First-principles data

Ti3Ta2NbRu6 [P4mm], neutral Ti vacancy (site 1 of 3), 24-atom cell, from the pure elements / HSE06 (remark: doubtful: it includes the strain energy of another functional's geometry) / energy of formation: 2.23 eV
IrAsTe [Pmn21], neutral Ir vacancy, 24-atom cell, from the pure elements / PBEsol / energy of formation: 2.95 eV
Ni5Co6Ir [Cmmm], neutral Ni monovacancy (VNi) (site 3 of 3), 36-atom cell, from the pure elements / r2SCAN / energy of formation: 1.68 eV
Ga5In2P2As5 [Imm2], neutral As monovacancy (VAs) (site 3 of 5), 28-atom cell, from the pure elements / r2SCAN / energy of formation: 2.99 eV
SnYMg14 [P-6m2], neutral Mg monovacancy (VMg) (next to 12 Mg), 32-atom cell, from the pure elements / r2SCAN / energy of formation: 1.21 eV
Sn2GeSi2 [P1], neutral Sn-on-Ge antisite (next to 2 Si and 2 Sn), 30-atom cell, from the pure elements / r2SCAN / energy of formation: 0.07 eV
Ca3Bi2Sb [P-31m], neutral Ca-on-Sb antisite, 36-atom cell, from the pure elements / PET-OMAD-S+D3(BJ) (machine-learned potential) / energy of formation: 1.37 eV
Sn3Zr5S [P63/mcm], neutral Zr monovacancy (VZr) (8-fold site), 36-atom cell, from the pure elements / PBEsol / energy of formation: 2.79 eV
YSc6InN8 [P4/mmm], neutral Sc vacancy (site 3 of 3), 32-atom cell, from the pure elements / r2SCAN / energy of formation: 9.86 eV
Zr4PdAg [P4/mmm], neutral Zr vacancy (13-fold site), 24-atom cell, from the pure elements / r²SCAN+D3(BJ) / energy of formation: 3.31 eV
Hf4BC3 [Pm-3m], neutral Hf monovacancy (VHf) (next to 2 B and 4 C), 32-atom cell, from the pure elements / PBEsol / energy of formation: 8.98 eV
Y3LaO6 [R3], neutral Y monovacancy (VY) (site 1 of 3), 30-atom cell, from the pure elements / r²SCAN+D3(BJ)-ATM / energy of formation: 14.47 eV
AgPt3Ca2Ge4 [P-4m2], neutral Ca monovacancy (VCa), 30-atom cell, from the pure elements / LDA (remark: doubtful: it includes the strain energy of another functional's geometry) / energy of formation: 3.74 eV
Y3Zn4Ga4 [C2/m], neutral O interstitial, 33-atom cell, from the pure elements / r²SCAN+D3(BJ) (remark: doubtful: it includes the strain energy of another functional's geometry) / energy of formation: -3.64 eV
Sr2RaF6 [I4/mmm], neutral Ra monovacancy (VRa), 36-atom cell, from the pure elements / HSE06 (remark: doubtful: it includes the strain energy of another functional's geometry) / energy of formation: 14.98 eV
HgCu2SiS2Se2 [C2], neutral S monovacancy (VS), 32-atom cell, from the pure elements / PET-MAD-S 1.6+D3(BJ) (machine-learned potential) / energy of formation: 2.33 eV
Al5CoHf [P4/mmm], neutral Co-on-Al antisite (CoAl) (12-fold site), 28-atom cell, from the pure elements / r2SCAN / energy of formation: -0.32 eV
Bi2AuPd3Sb6 [R-3], neutral Bi monovacancy (VBi), 48-atom cell, from the pure elements / SevenNet-0 (machine-learned potential) / energy of formation: 0.66 eV
FeCa6N5 [P63/mcm], neutral interstitial Cu atom (Cu(i)), 24-atom cell, from the pure elements / HSE06 (remark: doubtful: it includes the strain energy of another functional's geometry) / energy of formation: 1.82 eV
calcium fluosilicate [R-3], neutral interstitial O atom (O(i)), 32-atom cell, from the pure elements / MACE-MPA-0 (machine-learned potential) / energy of formation: 2.12 eV
Ni5Pt4Fe3 [P-4m2], neutral Pt monovacancy (VPt) (next to 4 Fe and 8 Ni), 48-atom cell, from the pure elements / PBEsol / energy of formation: 2.35 eV
PdMg3 [P63cm], neutral interstitial O atom (O(i)), 24-atom cell, Mg-rich / HSE06 (remark: doubtful: it includes the strain energy of another functional's geometry) / energy of formation: -3.55 eV
ZnPtSr [P4/nmm], neutral Pt monovacancy (VPt), 24-atom cell, from the pure elements / HSE06 (remark: doubtful: it includes the strain energy of another functional's geometry) / energy of formation: 2.31 eV
Al3Ti8 [C2/m], neutral Ti monovacancy (VTi) (site 1 of 4), 33-atom cell, Al-rich / PBEsol / energy of formation: 1.83 eV